Calculations on interstitial Cu in 4H-SiC (P63mc) (4H polytype, charge +1, no free-carrier scattering, averaged over directions) with HSE06 (partly with r²SCAN force constants) + T-matrix and Boltzmann transport (remark: the same calculation in r2SCAN missed its lab check on dopants that give free carriers; the defect's scattering is probably a little low; rough, as it's largely extrapolated to long waves; from a small supercell, whose images affect the defect strongly) yield a lattice thermal conductivity at 300 K (1e21 defects/cm³) of 72.0 W/(m K).